Within r2SCAN meta-GGA, the point defect Al_Zn (12-fold site) in Zr3Zn3N in Fd-3m (1 in 12) is found to have a density of states N(E) averaged over approximately EF ± 0.4 eV of 0.595 states/eV per atom.
The neutral point defect V_Ga in Ti3Co2Ga3 in P31m (24-atom cell, from the pure elements) was studied in vdW-DF2 (remark: doubtful: it includes the strain energy of another functional's geometry), where its defect formation energy equals 1.30 eV.
Within r²SCAN+rVV10, PdF5 in C2/c is found to have a density of states N(E) averaged over approximately EF ± 0.4 eV of 0.822 states/eV per atom.
Within HSE06 hybrid DFT, the point defect F_O (next to 3 Bi) in MgBi4O8 in P-1 (12.5% F) is found to have a calculated largest spacing between adjacent energy levels near the Fermi level of 2.449 eV and a calculated energy gap between occupied and unoccupied states of 0.000 eV.
Within GW (G0W0 from PBE), Ag2B2SSe3 in P1 is found to have a strong optical absorption onset E_onset at 10 μm⁻¹ of 3.263 eV, a reflectivity at 589 nm of 24.75 %, a refractive index at a wavelength of 589 nm of 2.981, an Im(ñ) at 589 nm of 0.000, a refractive index at a wavelength of 193 nm of 2.163 and an Im(ñ) at 193 nm of 1.947.
V3Mo3Si2(10-10) surface in R32 (3.9 Å film) was studied in r²SCAN+D3(BJ), where its calculated VBM–CBM gap equals 0.00 eV.
Within GGA-PBEsol, In6GaBi2(110) surface in C2/m (9.3 Å film) is found to have a γ_surf of 0.41 J/m^2.
Co2AlGe in Fm-3m was studied in GGA-PBEsol, where its density of states N(E) averaged over approximately EF ± 0.4 eV equals 0.497 states/eV per atom, its spin polarisation in the vicinity of the Fermi level equals 16.69 % and its largest local magnetic moment (spin contribution) equals 0.629 Bohr magnetons.
Ba2YMoO6(110) surface in Fm-3m (5.9 Å film) was studied in SevenNet-l3i5 (machine-learned potential), where its γ_surf equals 0.86 J/m^2.
A neutral S vacancy (site 1 of 3) in Sn4S3Se2Te3 in P3m1 (36-atom cell) was studied in DFT-LDA, where its density of states N(E) averaged over approximately EF ± 0.4 eV equals 0.287 states/eV per atom.
The neutral point defect V_Zr in Zr2O in P-31m (27-atom cell) was studied in r2SCAN meta-GGA, where its mean radial shift ⟨Δr⟩ of the defect's first neighbours (negative if inward) equals 0.116 angstrom and its maximum host-atom displacement Δr_max equals 0.133 angstrom.
Within MACE-MPA-0 (machine-learned potential), Rh4Co5 in I4/mmm is found to have a compression modulus of 215 GPa.
SrRhAuGa2 in P4/nmm was studied in HSE06 hybrid DFT, where its density of states N(E) averaged over approximately EF ± 0.2 eV equals 0.374 states/eV per atom.
Within rVV10, the point defect I_S (site 6 of 7) in Ta3WS7Se in Cm (1 in 21) is found to have a substitution energy E_sub of 0.47 eV.
Within GAM, a two-dimensional crystal of zirconium disulfide (ZrS2) is found to have a CBM depth below vacuum of 5.15 eV.
A neutral Ca-on-Ba antisite (site 1 of 2) in Ba3CaF8 in I4/mmm (24-atom cell) was studied in RS-DDH, where its calculated largest spacing between adjacent energy levels near the Fermi level equals 10.36 eV and its calculated energy gap between occupied and unoccupied states equals 10.36 eV.